Calculations on Cs3LaAc2O6 (space group C2/m) with HSE06 hybrid DFT yield a theoretical minimum direct band gap of 3.81 eV, a theoretical electronic band gap E_g with SOC included of 3.61 eV and a theoretical SOC-corrected minimum direct gap of 3.61 eV.
With r2SCAN meta-GGA, we obtain for LiPaVO5 (space group C2/c) a T_C of 23 K, a magnetic transition temperature (MFA) of 30 K, a Curie–Weiss temperature of 30 K, a magnon band width of 23 meV, a spin wave stiffness parameter D_sw of 75 meV Å² and an exchange constant A of 0.25 pJ/m.
With r2SCAN + spin-orbit coupling, we obtain for LiCa2InO4 (space group P2/m) a valence-band spin splitting of 0.00 meV, an α (VB spin splitting) of 0.00 eV Å, a spin splitting of the conduction band of 0.00 meV and a coefficient α of the linear-in-k spin splitting in the conduction band of 0.00 eV Å.
Calculations on Gd2HfO5 (space group Pnma) with r2SCAN meta-GGA yield a hull distance of 49 meV/atom, an atomisation energy per atom of 7.31 eV per atom, a crystallographic density D_x of 8.09 g/cm³ and an energy of formation including the spin-orbit interaction of -3.731 eV per atom.
With r2SCAN meta-GGA, we obtain for TaPt3 (space group P21/m) (remark: metallic, and in good metals electrons carry most of the heat) a B/G ratio of 2.58, a longitudinal sound velocity v_L of 4.60 km s⁻¹, a transverse speed of sound of 2.33 km s⁻¹, a mean sound velocity v_m of 2.61 km s⁻¹, a Θ_D of 311 K and a minimum phonon thermal conductivity of 0.83 W/(m K).
With HSE06 hybrid DFT, we obtain for Na3MoF6 (space group P21/c) a theoretical bandgap of 4.45 eV.
With r2SCAN meta-GGA, we obtain for Ba4VN4 (space group P-1) a hull distance of 26 meV/atom, an atomisation energy per atom of 4.59 eV per atom and a crystallographic density D_x of 5.31 g/cm³.
With r2SCAN meta-GGA, we obtain for Eu4Ir8As7 (space group P21/m) a V/N of 19.0 Å³ per atom.
With r2SCAN meta-GGA, we obtain for La3Cu4Ge2 (space group C2/m) a 4s-projected electron count per Ge site in the occupied bands of 1.4, a Ge 4s-band center vs. E_F (occupied states) of -8.39 eV, a 4p-projected electron count per Ge site in the occupied bands of 3.3 and a Ge 4p-band center vs. E_F (occupied states) of -2.08 eV.
With r2SCAN meta-GGA, we obtain for Ta2Nb10RhAu3 (space group Pmmm) a R(450 nm) of 65 %, a R(550 nm) of 65 %, a R(633 nm) of 65 % and a R(650 nm) of 66 %.
Calculations on CuMgCoO4 (space group Imma) with r2SCAN+U yield a b-axis hole effective mass of 0.79 m₀ and a c-axis hole effective mass of 33 m₀.
Calculations on Ti4InSnN2 (space group P-6m2) with r2SCAN meta-GGA yield an interband imaginary permittivity ε″ at 3 eV of 12 and an interband imaginary permittivity ε″ at 5 eV of 12.
With r2SCAN+rVV10, we obtain for Cs2WS4 (space group Pnma) a b-axis hole effective mass of 1.6 m₀, a c-axis hole effective mass of 2.5 m₀ and a hole effective mass along a of 7.6 m₀.
With r2SCAN meta-GGA, we obtain for PdPt2Se4 (space group Fd-3m) an interband imaginary permittivity ε″ at 3 eV of 8.4 and an interband imaginary permittivity ε″ at 5 eV of 4.2.
Calculations on WBr2Cl2 (space group C2/m) with HSE06 hybrid DFT yield a theoretical bandgap of 1.14 eV.
With r2SCAN meta-GGA, we obtain for Li3Mn2NpS6 (space group C2/m) a Mn–S nearest-neighbor distance of 2.50 angstrom, a Li–S nearest-neighbor distance of 2.56 angstrom and a Np–S nearest-neighbor distance of 2.66 angstrom.
Calculations on Y3MgN (space group Pmmm) with r2SCAN meta-GGA yield a R(450 nm) of 46 %, a R(550 nm) of 55 %, a R(633 nm) of 53 % and a R(650 nm) of 52 %.
Calculations on CdSnSbP (space group Cc) with r2SCAN+rVV10 yield a V/N of 29.4 Å³ per atom.
Calculations on LiP2 (space group P21/c) with r2SCAN meta-GGA yield an electron m* at 4° relative to the c axis of 0.44 m₀, an electron effective mass m_e* along the b direction of 0.61 m₀ and a m_e* at 4° from the (100) plane normal of 0.81 m₀.
With r2SCAN meta-GGA, we obtain for CaPdPtSi2 (space group I-4m2) an average atomic basin volume of calcium from Bader analysis of 13.0 Å^3, an average atomic basin volume of palladium from Bader analysis of 19.4 Å^3, an average atomic basin volume of platinum from Bader analysis of 23.7 Å^3 and an average atomic basin volume of silicon from Bader analysis of 15.4 Å^3.
With r2SCAN meta-GGA, we obtain for PdPb2 (space group I4/mcm) an interband imaginary permittivity ε″ at 3 eV of 13 and an interband imaginary permittivity ε″ at 5 eV of 5.7.
Calculations on MoF5 (space group Pbcm) with r2SCAN+U+rVV10 yield a c-axis hole effective mass of 6.3 m₀.
With r2SCAN+U+rVV10, we obtain for Cu5RuBr12 (space group C2/m) a ΔH_f of -0.44 eV per atom.
Calculations on BaLa2(TeO6)(O2) (space group P-1) with r2SCAN meta-GGA yield a V/N of 18.3 Å³ per atom.
With r2SCAN meta-GGA, we obtain for Y3MgRhIr2Zn2 (space group Amm2) a plasma frequency ω_p of 3.66 eV, a Fermi velocity v_F (rms) of 4.54 ×10⁵ m/s, a figure of merit ρ_0λ of 18.3 ×10⁻¹⁶ Ω m², a minimum unscreened plasma frequency of 3.35 eV, a largest principal plasma frequency of 3.95 eV and a product of resistivity and electron mean free path along the most favourable axis of 14.4 ×10⁻¹⁶ Ω m².
Calculations on CdCoFeF6 (space group P42nm) with r2SCAN+U yield an average net Bader charge per Cd atom of 1.52 e, an average net Bader charge per Co atom of 1.56 e, an average net Bader charge per Fe atom of 1.61 e and an average net Bader charge per F atom of -0.78 e.
With r2SCAN meta-GGA, we obtain for Zr2Ni2Cu2GaAl (space group P-4m2) an electric field gradient (EFG) V_zz at aluminum nuclei of -0.06 ×10²¹ V/m², a quadrupole asymmetry parameter for aluminum of 0.00, a magnitude of the Al quadrupole coupling constant of 0.223 MHz and a highest nuclear quadrupole resonance frequency of aluminum of 0.067 MHz.
With r2SCAN+rVV10, we obtain for C11H18N2O3S2 (space group P-1) an electron effective mass m* of 2.60 m₀.
Calculations on La2Rh4PtSn3 (space group P-4m2) with r2SCAN meta-GGA yield a V/N of 21.1 Å³ per atom.
Calculations on La2RhIrP2O2 (space group P-4m2) with r2SCAN meta-GGA yield a dip position in the reflection spectrum of 420 nm and a reflectance at the dip of 31 %.
With r2SCAN+rVV10, we obtain for C3H5N9O4 (space group P21/m) an average net Bader charge per C atom of 1.63 e, an average net Bader charge per H atom of 0.58 e, an average net Bader charge per O atom of -0.70 e and an average net Bader charge per N atom of -0.55 e.
Calculations on Li4Ni5O10 (space group P-1) with HSE06 hybrid DFT yield a magnitude of the largest Ni magnetic moment within atomic spheres of 1.69 μ_B and a magnitude of the largest O magnetic moment within atomic spheres of 0.13 μ_B.